Calculated properties

According to r2SCAN+rVV10 with HSE06 band edges, a N vacancy defect in C20H44Li2N4 (P-1, no. 2) (Wyckoff position 2i (0.11, 0.59, 0.21), chemical potentials set by the decomposition products) (remark: further charges may be stable) has a formation energy with Fermi level in mid gap of 1.85 eV.
According to r2SCAN+rVV10 with HSE06 band edges, Te on In's site in CuInTe2 (I-42d) has an emission width at 300 K (hole capture at charge -1) of 0.27 eV.